First-principles data

formula & space group & case & measured & functional & remark & result \\
\hline
Cu1 Lu1 Se3 Sr1 & No. 63 & - & - & PBEsol & - & shear modulus (Hill average) 21.43 GPa; Young's modulus (Hill average) 56.90 GPa; Poisson's ratio (Hill average) 0.327; longitudinal speed of sound in a polycrystal 3.498 km/s; transverse speed of sound in a polycrystal 1.772 km/s; elastic Debye temperature 208.5 K \\
Cu4 Ni3 & No. 160 & - & - & rev-vdW-DF2 & doubtful: it includes the strain energy of another functional's geometry & formation energy 0.01 eV per atom \\
Rb2LiCrBr6 & P-3m1 & - & - & PBEsol & - & calculated widest gap near the Fermi level 1.455 eV; calculated gap between filled and empty levels 1.455 eV \\
Ag2 Ca1 F8 Zn1 & No. 12 & - & - & PBEsol & - & bulk modulus 73 GPa \\
Cu2 La5 Ni5 & No. 12 & Y_La (11-fold site), 1 out of 15 & - & r2SCAN+SOC & doubtful: it includes the strain energy of another functional's geometry & substitution energy -0.20 eV \\
BaMgSiS4 & P21/m & neutral S interstitial, 28-atom cell, from the pure elements & - & rVV10 & doubtful: it includes the strain energy of another functional's geometry & formation energy 0.32 eV \\
delafossite YCuO2 & R-3m & Si substituting for O, 6.25% Si & undoped YCuO2 (phase not stated): optical gap 3.5 eV & DD-r2SCANH & - & calculated widest gap near the Fermi level 1.754 eV; calculated gap between filled and empty levels 1.754 eV; net spin moment of the cell 2 μB; largest spin moment on one atom 0.378 μB \\
Co3Si & P63/mmc & Ti substituting for Si, 1 in 6 & - & PBEsol & - & substitution energy 0.60 eV \\
orthorhombic nickel germanide(0 0 1) slab & - & thickness t = 8.6 Å & - & LDA & - & calculated band gap 0.00 eV \\
ZrNiAuAl & P-3m1 & - & - & EAM (force field) & - & volume 17.8 Å³ per atom \\
Br4 Cs2 F2 Ge1 & No. 139 & - & - & PET-MAD-S 1.6 (machine-learned potential) & - & volume 32.5 Å³ per atom \\
Ca4AuSnN2 & Amm2 & (010) surface, 5.2 Å film & - & HSEsol & doubtful: it includes the strain energy of another functional's geometry & surface energy 1.24 J/m² \\
Bi2 Ga1 Hf3 Zr3 & No. 189 & Vac_Zr^×, supercell size: 27 atoms, reference: pure elements & - & HSE06 & doubtful: it includes the strain energy of another functional's geometry & formation energy 2.80 eV \\
ordered SnS1.6Se0.4 & No. 164 & Cl_S (site 3 of 4), 1 out of 24 & - & LDA & doubtful & net spin moment of the cell 0.000 μB; largest spin moment on one atom 0.000 μB \\
Ba1 Mg3(1 1 0) slab & No. 225 & thickness t = 11.0 Å & - & r2SCAN & - & density of states within about 0.2 eV of the Fermi level 0.769 states/eV per atom \\
Ag2 Au1 Ga1 La4(10-10) slab & No. 166 & thickness t = 7.6 Å & - & SG4 & - & work function 2.81 eV \\
Cd4Hg3SeTe6 & P1 & neutral Te vacancy (site 3 of 6), 28-atom cell & - & HSE06 & - & mean outward shift of the defect site's first shell of neighbours -0.217 Å; largest shift of a host atom 2.342 Å \\
Co1 Pt3 Si4 Ti4 & No. 6 & Ti_Pt^× (site 3 of 3), 24-atom supercell & - & r2SCAN & - & mean outward shift of the defect site's first shell of neighbours -0.007 Å; largest shift of a host atom 0.122 Å \\
Fe1 Ni2 Pt2 Si2 & No. 12 & - & - & SevenNet-0 (machine-learned potential) & - & bulk modulus 170 GPa \\
Ag1 Br1 Cl1 & No. 11 & 2D sheet, 1L & - & r2SCAN+D4 & - & density of states within about 0.2 eV of the Fermi level 1.023 states/eV per atom \\
Sr2CaI6 & C2/m & sheet, 1 layer & - & rVV10 & - & formation energy -1.95 eV per atom \\
O8 Si1 Sn6 & No. 119 & Fe_Sn, 1 out of 12 & - & rev-vdW-DF2+U & - & net spin moment of the cell 4 μB; largest spin moment on one atom 3.746 μB \\
Al2 As1 Ga1 Sb2(0 1 0) slab & No. 8 & thickness t = 6.4 Å & - & PBEsol & - & surface energy 0.67 J/m² \\
Ga1 Ru2 Sc4 Zn1(11-20) slab & No. 166 & thickness t = 6.9 Å & - & r2SCAN & - & surface energy 1.57 J/m² \\